Computed values

[PBEsol on HSE06 geometries] corundum (alumina), point defect Al_i, charge -2, spin 1/2, about C3 symmetry, nucleus: Al with 3 O at 1.81 Å and 1 Al at 2.25 Å, 4.67 Å from the atom with the most spin (remark: the state is in doubt): quadrupole coupling constant CQ(²⁷Al) = -6.64 MHz, net unpaired spin inside the atomic Voronoi polyhedron = 0.010 electrons
[DD-PBE0 on HSE06 geometries] wurtzite AlN (P63mc), N on Al's site, charge +3, spin 1/2, about Cs symmetry, nucleus: Al with 4 N at 1.86 to 1.89 Å, 1.88 Å from the atom with the most spin, mean of 2 alike: quadrupole coupling constant CQ(²⁷Al) = -4.19 MHz, net unpaired spin inside the atomic Voronoi polyhedron = 0.001 electrons